First-principles data

| compound | functional | remark | standard deviation of ε(0/-2) − E_VBM across sites [eV] |
|---|---|---|---|
| a-In-Ga-Zn-O (In:Ga:Zn = 1:3:6) containing an O_i defect | DD-PBE0 | a learned potential made the glass; not checked against measurements, and a related check on crystals missed | 0.19 |